r2SCAN+rVV10 predicts that C6H8Cl2N2O2Zn in Pc has an average Bader volume of N of 11.1 Å^3, an average Bader volume of H of 5.9 Å^3, an average Bader volume of Zn of 11.5 Å^3, an average Bader volume of C of 8.8 Å^3, an average Bader volume of O of 17.0 Å^3 and an average Bader volume of Cl of 33.5 Å^3.